DFT results

- Zn₂AgF₅ (space group Cmcm): DFT (PBEsol) bulk elastic modulus 74 GPa